Computed values

When the (001) face of tungsten iridium oxide WIrO4 (P2_1/c, No. 14) (7.8 Å thick) is calculated with DFT-LDA (remark: doubtful: it includes the strain energy of another functional's geometry), the γ_surf is 1.9 J/m^2.

We ran HSE06 hybrid DFT on Nb substituting for Mo (next to 6 Se) in Mo2SSe3 (P3m1) (12.5% Nb) and found that its calculated largest eigenvalue gap in the neighborhood of the Fermi level is 0.644 eV and its calculated E_gap (HOMO-LUMO) is 0.000 eV.

When the (010) surface of Ge2N2O (Cmc21) (5.8 Å film) is calculated with PBE+D3(BJ) (remark: doubtful: it includes the strain energy of another functional's geometry), the γ_surf is 1.6 J/m^2.

When the (100) face of GeSi2 (C2/m, No. 12) (H-passivated thin film, t = 11.8 Å) is calculated with DFT (PBE), the valence band maximum below the vacuum level is 4.6 eV.